Computed values

[HSE06] Mg₃Y₄Ag (space group P4/mmm) (remark: doubtful: it includes the strain energy of another functional's geometry): enthalpy of formation = -0.20 eV per atom